Calculated properties

[DFT (PBEsol)] CNNb2 (P4/mmm): volume per atom = 10.7 Å^3/atom